First-principles data

| Crystal | Case | Functional | Result |
|---|---|---|---|
| the gas-phase protolysis Ru(acac)2(CO)2 + CH3CH(CH3)OH → Ru(CH3CH(CH3)O)(acac)(CO)2 + Hacac | Hacac: acetylacetone (enol), acac: acetylacetonate | ωB97X-D3(BJ) | length of the reacting Ru–O bond in the first reactant 2.05 Å; Mayer bond order of the reacting Ru-O bond in the first reactant 0.96; Hirshfeld charge q_Ru in reactant 1 0.45 e; separation between the H and O atoms of the second reactant's reacting bond 0.96 Å; H-O Mayer BO (reacting bond, reactant 2) 0.98 |
| oxygen atom transfer between RuCl₄ and N₂O to give RuOCl₄ and N₂ in the gas phase | - | ωB97X-D3(BJ) | new Ru–O bond length in the first product 1.59 Å; Mayer bond order (MBO) of the newly formed Ru–O bond in the first product 1.93; Hirshfeld charge of Ru in the first product 0.69 e |